According to DFT (r2SCAN), a C interstitial (C_i) in cubic NiP2 (Pa-3, #205) (remark: with the framework broken) has a C binding energy (one added atom) of -3.00 eV.

At the DFT (r2SCAN) level, a C interstitial (C_i) in Nb8 Ni2 Pd1 Sb4 (I-42m, #121) shows a C binding energy (one added atom) of -1.24 eV, a volume change on inserting one C atom of 10.0 Å3 and a change in total magnetization of the cell upon insertion of one C atom of 0.00 μB.

At the DFT (r2SCAN) level, interstitial C in ErNi2Al3 (P6/mmm) (remark: 4f moments left out) shows a C binding energy (one added atom) of -1.45 eV, a volume change on inserting one C atom of 7.1 Å3 and a change in total magnetization of the cell upon insertion of one C atom of 0.00 μB.

According to DFT (r2SCAN), a C interstitial (C_i) in Ge1 Ta3 (I-4, #82) has a C binding energy (one added atom) of -0.07 eV, a volume change on inserting one C atom of 5.8 Å3 and a change in total magnetization of the cell upon insertion of one C atom of 0.00 μB.

According to DFT (r2SCAN), a C interstitial (C_i) in Pd3 Rh2 (R-3m, #166) has a C binding energy (one added atom) of -0.54 eV, a volume change on inserting one C atom of 10.3 Å3 and a change in total magnetization of the cell upon insertion of one C atom of 12.27 μB.

According to DFT (r2SCAN), interstitial C in monoclinic CoGe (C2/m) has a C binding energy (one added atom) of -2.15 eV, a volume change on inserting one C atom of 10.8 Å3 and a change in total magnetization of the cell upon insertion of one C atom of 0.00 μB.

According to DFT (r2SCAN), a native C interstitial (C_i) in Al3 C1 Zr5 (P63/mcm, #193) has a C binding energy (one added atom) of 0.31 eV, a volume change on inserting one C atom of 2.7 Å3 and a change in total magnetization of the cell upon insertion of one C atom of 0.00 μB.

At the DFT (r2SCAN) level, a C interstitial (C_i) in Mg1 O1 Zr3 (Cmcm, #63) shows a C binding energy (one added atom) of 0.90 eV, a volume change on inserting one C atom of 2.8 Å3 and a change in total magnetization of the cell upon insertion of one C atom of 0.00 μB.

At the DFT (r2SCAN) level, interstitial C in ScHf3N2 (P-3m1) shows a C binding energy (one added atom) of 2.01 eV, a volume change on inserting one C atom of 0.6 Å3 and a change in total magnetization of the cell upon insertion of one C atom of 0.00 μB.

According to DFT (r2SCAN), a C interstitial (C_i) in Co7 Ni3 (Amm2, #38) has a C binding energy (one added atom) of -1.27 eV, a volume change on inserting one C atom of 5.6 Å3 and a change in total magnetization of the cell upon insertion of one C atom of -2.05 μB.

At the DFT (r2SCAN) level, a C interstitial (C_i) in In1 N1 Y3 (Pm-3m, #221) shows a C binding energy (one added atom) of -0.72 eV, a volume change on inserting one C atom of 7.9 Å3 and a change in total magnetization of the cell upon insertion of one C atom of 0.00 μB.

At the DFT (r2SCAN) level, a C interstitial (C_i) in N3 Ti4 Zn1 (P63/mmc, #194) shows a C binding energy (one added atom) of -0.41 eV, a volume change on inserting one C atom of -1.8 Å3 and a change in total magnetization of the cell upon insertion of one C atom of 0.00 μB.

According to DFT (PBEsol), a C interstitial (C_i) in Co7 Ni1 Si16 (Fm-3m, #225) (remark: with one Co atom pushed out of its site) has a C binding energy (one added atom) of -2.92 eV and a volume change on inserting one C atom of 6.5 Å3.

At the DFT (r2SCAN) level, a C interstitial (C_i) in B2 Ca1 Ru2 (I4/mmm, #139) (remark: with one B atom pushed out of its site, with the framework broken) shows a C binding energy (one added atom) of -1.31 eV.

At the DFT (r2SCAN) level, interstitial C in Mg2Cd3In6 (P-1) (remark: sensitive to the k-mesh) shows a C binding energy (one added atom) of -1.99 eV.

According to DFT (r2SCAN), a C interstitial (C_i) in B1 Ni3 (Pnma, #62) has a C binding energy (one added atom) of -1.13 eV, a volume change on inserting one C atom of 7.2 Å3 and a change in total magnetization of the cell upon insertion of one C atom of 0.00 μB.

According to DFT (r2SCAN), interstitial C in Pd4Ag (R-3m) has a C binding energy (one added atom) of -0.34 eV, a volume change on inserting one C atom of 8.2 Å3 and a change in total magnetization of the cell upon insertion of one C atom of -3.63 μB.

At the DFT (r2SCAN) level, a C interstitial (C_i) in Ba1 Ga2 Mg3 (C2/m, #12) shows a C binding energy (one added atom) of -1.53 eV, a volume change on inserting one C atom of 5.3 Å3 and a change in total magnetization of the cell upon insertion of one C atom of 0.00 μB.

According to DFT (r2SCAN), a C interstitial (C_i) in scheelite-type YVO4 has a C binding energy (one added atom) of -3.97 eV, a volume change on inserting one C atom of 15.4 Å3 and a change in total magnetization of the cell upon insertion of one C atom of 2 μB.

According to DFT (r2SCAN), a C interstitial (C_i) in cubic SrTaO3 has a C binding energy (one added atom) of -2.01 eV, a volume change on inserting one C atom of -7.1 Å3 and a change in total magnetization of the cell upon insertion of one C atom of 0.00 μB.

According to DFT (r2SCAN), a C interstitial (C_i) in N1 Ti6 (P-31m, #162) has a C binding energy (one added atom) of 1.85 eV, a volume change on inserting one C atom of 5.7 Å3 and a change in total magnetization of the cell upon insertion of one C atom of 0.00 μB.

According to DFT (r2SCAN), a C interstitial (C_i) in Co1 Fe6 Si1 (P4/mmm, #123) has a C binding energy (one added atom) of -1.51 eV, a volume change on inserting one C atom of 8.4 Å3 and a change in total magnetization of the cell upon insertion of one C atom of -0.77 μB.

At the DFT (r2SCAN) level, a C interstitial (C_i) in Hf1 N2 Zr1 (R-3m, #166) (remark: with one N atom pushed out of its site) shows a C binding energy (one added atom) of -3.88 eV and a volume change on inserting one C atom of 11.3 Å3.

At the DFT (r2SCAN) level, a C interstitial (C_i) in Pt5 Te4 (P21/c, #14) shows a C binding energy (one added atom) of -3.27 eV, a volume change on inserting one C atom of 14.5 Å3 and a change in total magnetization of the cell upon insertion of one C atom of 0.00 μB.

According to r²SCAN+rVV10, a C interstitial (C_i) in Ga4 Sb2 Sn1 Te1 (I-42m, #121) (remark: may include the filling of a band) has a C binding energy (one added atom) of -4.34 eV.

According to DFT (r2SCAN), interstitial C in Zn3N2 (Ia-3) (remark: may include the filling of a band) has a C binding energy (one added atom) of -3.04 eV.

According to DFT (r2SCAN), a C interstitial (C_i) in NaCl-type CdS (remark: may include the filling of a band) has a C binding energy (one added atom) of -4.52 eV.

At the r²SCAN+rVV10 level, a C interstitial (C_i) in Bi8 Ca3 Pd4 (Pbam, #55) shows a C binding energy (one added atom) of -3.30 eV, a volume change on inserting one C atom of 14.4 Å3 and a change in total magnetization of the cell upon insertion of one C atom of 0.00 μB.

According to DFT (r2SCAN), a C interstitial (C_i) in Ir2 Ni1 (Immm, #71) has a C binding energy (one added atom) of -2.01 eV, a volume change on inserting one C atom of 8.4 Å3 and a change in total magnetization of the cell upon insertion of one C atom of 0.00 μB.

According to DFT (r2SCAN), a C interstitial (C_i) in Hf7 O16 Si1 (P1, #1) (remark: with the framework broken) has a C binding energy (one added atom) of -4.28 eV.

According to DFT (r2SCAN), interstitial C in InGaN2 (Pmc21) (remark: may include the filling of a band) has a C binding energy (one added atom) of -4.19 eV.

According to r²SCAN+rVV10, a C interstitial (C_i) in Hg1 Mg1 Se4 Zn2 (I-42m, #121) has a C binding energy (one added atom) of -5.10 eV, a volume change on inserting one C atom of 13.8 Å3 and a change in total magnetization of the cell upon insertion of one C atom of 2 μB.